Computed values

1. YPtZnAl2 intermetallic (I4mm, #107): r2SCAN+SOC density of states within about 0.2 eV of the Fermi level 0.453 states/eV per atom
2. La2PTe (R-3m, #166), at the lattice parameters of La2AsTe: WC density of states within about 0.2 eV of the Fermi level 0.490 states/eV per atom, mean Fermi velocity 4.651 10⁵ m/s
3. rock-salt ScN (Fm-3m), +1.5% biaxial strain in the (110) plane: AM05 density of states within about 0.2 eV of the Fermi level 0.025 states/eV per atom
4. Zr5Zn intermetallic (P-62m, #189): HSE06 hybrid DFT density of states within about 0.2 eV of the Fermi level 0.539 states/eV per atom, shear modulus (Hill average) 51.17 GPa, Young's modulus (Hill average) 130.0 GPa, elastic constant C11 159.9 GPa, elastic constant C12 48.98 GPa, elastic constant C13 65.50 GPa
5. TiFeCoSi (titanium iron cobalt silicide) (F-43m, #216): DFT (PBEsol) density of states within about 0.2 eV of the Fermi level 0.500 states/eV per atom, mean Fermi velocity 2.205 10⁵ m/s, spin polarisation near the Fermi level 94.66 %, largest spin moment on one atom 0.585 μB
6. Rh2CdIn intermetallic (P4/mmm, #123): DFT (PBEsol) density of states within about 0.2 eV of the Fermi level 0.355 states/eV per atom, mean Fermi velocity 5.636 10⁵ m/s, shear modulus (Hill average) 70.33 GPa, Young's modulus (Hill average) 185.3 GPa, elastic constant C11 226.3 GPa, elastic constant C12 142.5 GPa
7. Eu3MgSe2Te2 (R3m, #160): DFT (PBEsol) density of states within about 0.2 eV of the Fermi level 1.475 states/eV per atom, spin polarisation near the Fermi level 96.43 %, largest spin moment on one atom 6.831 μB
8. Ca2N2H (C2/c): r2SCAN+D4 density of states within about 0.2 eV of the Fermi level 0.300 states/eV per atom
9. rhombohedral Sb (R-3m), +1.12% shear strain between [1-100] and [0001]: DFT (PBEsol) density of states within about 0.2 eV of the Fermi level 0.070 states/eV per atom, energy relative to the unstrained cell 0.456 meV/atom, shear stress 0.436 GPa
10. W2VSi2Ge (Cmmm, #65), at the lattice parameters of Ti2VSi2Ge: optPBE-vdW density of states within about 0.2 eV of the Fermi level 0.722 states/eV per atom
11. tungsten diarsenide (C2/m, #12), ε_biax = +2.4% in the (010) plane: HSE06 hybrid DFT density of states within about 0.2 eV of the Fermi level 0.245 states/eV per atom, energy relative to the unstrained cell 22.40 meV/atom, mean in-plane stress, positive in tension 8.495 GPa
12. AgCuSn2 (P4/mmm): WC (remark: doubtful) density of states within about 0.2 eV of the Fermi level 0.339 states/eV per atom, mean Fermi velocity 9.985 10⁵ m/s
13. Ta3In intermetallic (P4/mmm, #123), +1.6% strain applied along the [001] axis: HSE12s density of states within about 0.2 eV of the Fermi level 0.426 states/eV per atom, mean Fermi velocity 4.734 10⁵ m/s
14. IrIn6 intermetallic (P4/mmm, #123), under 2 GPa: DFT (PBEsol) (remark: doubtful) density of states within about 0.2 eV of the Fermi level 0.452 states/eV per atom
15. SrCaAu2 (Amm2): vdW-DF-cx density of states within about 0.2 eV of the Fermi level 0.591 states/eV per atom, mean Fermi velocity 5.159 10⁵ m/s
16. β-molybdenum digermanide: r2SCAN meta-GGA density of states within about 0.2 eV of the Fermi level 0.156 states/eV per atom, mean Fermi velocity 4.218 10⁵ m/s, Drude plasma energy (mean over directions) 2.165 eV, Drude plasma energy (in the basal plane) 1.995 eV, Drude plasma energy (along c) 2.469 eV, resistivity times mean free path, ρλ (mean over directions) 57.49 10⁻¹⁶ Ω m²
17. Y3PdHg2 intermetallic (P-3m1, #164): r2SCAN+SOC density of states within about 0.2 eV of the Fermi level 0.527 states/eV per atom
18. Ti3S (titanium sulfide) (Cmcm, #63): optB88-vdW density of states within about 0.2 eV of the Fermi level 0.778 states/eV per atom
19. YCuMnGe2 (yttrium copper manganese germanide) (I-4m2, #119), -1.5% strain applied along the [110] axis: r2SCAN+rVV10 density of states within about 0.2 eV of the Fermi level 0.391 states/eV per atom, spin polarisation near the Fermi level -37.04 %, largest spin moment on one atom 3.609 μB, energy relative to the unstrained cell 1.755 meV/atom, uniaxial stress, positive in tension -2.180 GPa
20. BaZnSn intermetallic (P6_3/mmc, #194): optB88-vdW density of states within about 0.2 eV of the Fermi level 0.238 states/eV per atom
21. Ti5Cu3 intermetallic (P-4m2, #115): HISS density of states within about 0.2 eV of the Fermi level 0.459 states/eV per atom, spin polarisation near the Fermi level 20.03 %, largest spin moment on one atom 1.290 μB
22. Ta3NbW2 intermetallic (P4/mmm, #123): r2SCAN+rVV10 density of states within about 0.2 eV of the Fermi level 0.922 states/eV per atom
23. Ta3Mn intermetallic (P4/mmm, #123): HSE06 hybrid DFT density of states within about 0.2 eV of the Fermi level 0.466 states/eV per atom, mean Fermi velocity 6.714 10⁵ m/s
24. LaZn2AlGe (Imm2): DFT-LDA density of states within about 0.2 eV of the Fermi level 0.323 states/eV per atom